Formula; Symmetry; Case; Functional; Result
Fe2CoAs2P4; Pbca; -; DFT-HSE06; calculated direct band gap 1.57 eV
Sr2Al2TiGeO6(BO3)2; R-3; -; DFT-HSE06; calculated energy band gap 4.34 eV
MnTaTe; F-43m; -; r²SCAN+rVV10; "modulus of rigidity (G) 93 GPa; E-modulus 241 GPa"
ScTaB4; Immm; -; phonons alone in r²SCAN, at 300 K; electron MFP at 300 K from r²SCAN 30.2 nm
MgNiMnF6; Pna2_1; -; r²SCAN+U; volume 11.5 Å³ per atom
Cu2SiO3; Cmc21; -; DFT-HSE06; calculated direct band gap 3.21 eV
K4In3GaP4; Pm; -; DFT-r2SCAN; volume 28.2 Å³ per atom
K6NaGeVO8; P2_1; -; DFT-HSE06; calculated energy band gap 4.63 eV
Ag3TaSe4; P-43m; -; r²SCANh; net magnetization 0.00 μB/atom
ZrNi2Be3; P6/mmm; (20-21)-oriented surface; r²SCAN+rVV10; surface energy per unit area 2.76 J/m^2
Hf2IrAl3; P6_3/mmc; (21-30)-oriented surface; DFT-PBEsol; electron work function 4.02 eV
NaGdTi2O6; Cmc2_1; -; DFT-HSE06; calculated energy band gap 4.14 eV